crystal	case	functional	remark	isotropic ²⁷Al hyperfine coupling a [MHz]	axial ²⁷Al hyperfine coupling b (A∥ = a + 2b) [MHz]
aluminium nitride (AlN)	(V<sub>Al</sub>–Zr<sub>Al</sub>) defect complex, charge -1, spin 1/2, about C1 symmetry, nucleus: Al with 4 N at 1.87 to 1.89 Å, 1.87 Å from the atom with the most spin	HSE	the isotropic part lacks core polarization	-29.5	1.33
sapphire (aluminum(III) oxide)	(Ga<sub>Al</sub>–Ca<sub>Al</sub>) defect complex, charge 0, spin 1/2, about C1 symmetry, nucleus: Al with 6 O at 1.84 to 1.95 Å, 1.95 Å from the atom with the most spin	PBEsol on HSE06 geometries	the isotropic part lacks core polarization	-7.99	1.72